First-principles data

1. clean (100) facet of the cubic polymorph of TaN (distorted structure), surface Ta atom (bonded to H and 4 N, and to Si of the adsorbate; 0.5 Å below the adsorbate-free surface's top heavy atom; one of 2 alike) beside reacted SiH3 (split into SiH (on N and Ta) and 2 × H (on Ta)), at a coverage of 0.65/nm²: r²SCAN on r²SCAN+rVV10 geometries (remark: the thin slab distorts; the surface is metastable, as it has a lower form; other products may be lower) initial-state Bader charge of Ta (no core hole) 1.49 e, Bader charge of Ta with the core hole (hole charge included) 0.88 e